Calculated properties

| Formula | Space group | Case | Functional | Remark | Result |
|---|---|---|---|---|---|
| CHOH adsorbed on Mo(321) precovered with 6.3 Br per nm² | - | 1.11 nm² cell | r²SCAN+rVV10//rev-vdW-DF2 | the same calculation in rev-vdW-DF2 missed its lab check on clean surfaces | ΔE_f (vs. CH4(g), H2O(g), H2(g)) 1.31 eV; change in adsorbate binding energy from the clean surface (positive = weakened, negative = strengthened) 0.29 eV |
| a-InZnO (In:Zn = 1:1) | - | O atom (of a hydroxyl; neighbours Zn at 2.01 Å (which has 4 O), Zn at 2.07 Å (5 O), In at 2.48 Å (5 O); H at 0.978 Å; 0.98 Å from the defect) at interstitial H (charge -1; as a hydroxyl; nearest metals Zn at 2.4 Å, Zn at 2.5 Å, Zn at 2.8 Å, Zn at 2.8 Å and Zn at 2.8 Å) | r²SCAN ΔSCF | a learned potential made the glass; it may ionize in a larger cell; metals trap two of the electrons, and in HSE06 such forms are almost never as stable as charge +1; without the cell's charged background, about 0.2 eV higher per unit of positive charge | E_B(O 1s) − ⟨E_B(O 1s, defect-free film)⟩ 1.11 eV |
| Zn2SnO4 (P4122) doped with 1.5×10^21 cm^-3 W on Zn sites (6.25% substitution) | - | neutral dopant in a periodic supercell, site coordinated by 6 O, undoped r2SCAN lattice parameters, site symmetry 2, without SOC | LAK on r²SCAN geometries | not checked against measurements | relative band velocity at E_F (doped/undoped, with the dopant-array band-folding correction) 0.97; unfolded-band spectral weight at k_F 97 %; W-projected weight of the band at E_F 2.4 %; contribution of the replaced host atom to the band at the Fermi surface before doping 1.1 % |
| alpha-Al2O3 | #167 | F–Ge defect pair (F_{O}–Ge_{Al}), charge +1, spin 1/2, about C1 symmetry, nucleus: O with 3 Al at 1.86 to 1.96 Å and 1 Ge at 1.91 Å, 1.91 Å from the atom with the most spin | DD-PBE0 on HSE06 geometries | this charge is never the stable one | ¹⁷O isotropic hyperfine coupling constant -108 MHz; ¹⁷O anisotropic hfi parameter (A∥ − a)/2 -20.0 MHz; ∫(ρ↑ − ρ↓) dV over the atom's Voronoi cell 0.117 electrons |
| amorphous In-Ga oxide (In:Ga = 3:1) | - | Ga atom (bonded to 4 O at 1.82 to 1.88 Å), defect-free, quenched sample 6 | LAK on r²SCAN geometries | such values missed their lab check; a learned potential made the glass | ⁷¹Ga quadrupolar coupling constant C_Q 11.8 MHz |
| Ga on As's site near the interface of HfO2 on GaAs(110) | - | 5.2 Å into the GaAs from interface 1, the upper (110) face of GaAs against HfO2, at a site bonded to 4 Ga | HSE | one site in one model; this method missed its lab check; includes rebonding | vertical charge transition level above the GaAs VBM (charge 0 → -1) 1.17 eV; energy gained by relaxing the defect in charge state -1 from the geometry of charge state 0 0.70 eV; vertical charge transition level above the GaAs VBM (charge -1 → 0) 0.13 eV; energy gained by relaxing the defect in charge state 0 from the geometry of charge state -1 0.34 eV; ΔQ (0/-1) 6.6 amu^½ Å |
| amorphous mixed oxide of indium, gallium and zinc in the atomic proportions 4:1:1 | - | O atom (bonded to 3 In at 2.07 to 2.23 Å), defect-free, melt-quenched sample 6 | LAK on r²SCAN geometries | such values missed their lab check; a learned potential made the glass | ¹⁷O quadrupole coupling C_Q (eQV_zz/h) 3.74 MHz |
| adsorbate-free β-Ga2O3(010) | - | surface Ga atom (bonded to 3 O, and to Cl of the adsorbate; 0.1 Å below the adsorbate-free surface's top heavy atom; one of 4 alike) beside reacted Si2Cl6 (split into Cl4Si2 (on O) and 2 × Cl (on Ga)), surface coverage 0.73 nm⁻² | r²SCAN on r²SCAN+rVV10 geometries | the surface is metastable, as it has a lower form; other products may be lower | Bader charge on Ga in the ground state 1.84 e; q_Bader(Ga) with the core hole (hole charge included) 2.19 e; difference between the highest and lowest initial-state Ga 2p3/2 shifts of like atoms 0.43 eV |
| perovskite BaTiO3:Sr,Zr (6 Sr_Ba + 6 Zr_Ti per 8 f.u.) | - | single SQS, unstressed, space group Cc (No. 9) | DD-PBE0 on r²SCAN+rVV10 geometries | not checked against measurements | computed band gap 4.79 eV |
| S diffusion away from the bulk at the Si-terminated IrSi(011) surface | - | a, b, c labelled so that b < a < c, 1.3 S atoms per square nanometre, from the lowest-energy site no deeper than 2.15 Å to the lowest-energy site on the surface | r²SCAN+rVV10 + harmonic transition-state theory on rescaled rev-vdW-DF2 geometries and vibrations | not checked against measurements; metastable, as a structure with a displaced host atom lies over 1 eV lower; a whole plane shifted sideways, so it may depend on the slab's size; a lower route may have been missed; the saddle leads to a state with a displaced host atom | log₁₀(k/s⁻¹) at 200 °C 6.7; log₁₀(k/s⁻¹) at 300 °C 7.8; log₁₀(k/s⁻¹) at 400 °C 8.6 |
| interstitial chlorine in amorphous indium gallium zinc oxide (In:Ga:Zn = 5:1:6) | - | E_F at the CBM, referenced to ½Cl2 | HISS | a learned potential made the glass; not checked against measurements | σ of the defect formation energy E^f over all sampled sites for q = -1 0.28 eV |
| sulfur atom replacing tellurium in a free-standing GaTe monolayer | - | - | rev-vdW-DF2 | a lower bound, as the guest's own compounds aren't counted; not checked against measurements | formation energy of the neutral defect (Ga-rich, S from α-S) -1.11 eV; formation energy of the neutral defect (Te-rich, S from α-S) -0.53 eV |